Simulation summary

Crystal; Space group; Theory; Shortest O–H distance [Å]; Shortest C–H distance [Å]; First-neighbor distance r(N–N) [Å]; Shortest C–N distance [Å]; Shortest Mg–O distance [Å]
C10H18MgN12O6; P-1; r2SCAN+rVV10; 0.98; 1.08; 1.32; 1.33; 2.03